{"compound": "TaFeNiRu", "space_group": "Pmmm", "method": "r2SCAN meta-GGA", "distance between the nearest iron and nickel atoms [Å]": 2.62, "distance between the nearest tantalum and ruthenium atoms [Å]": 2.62}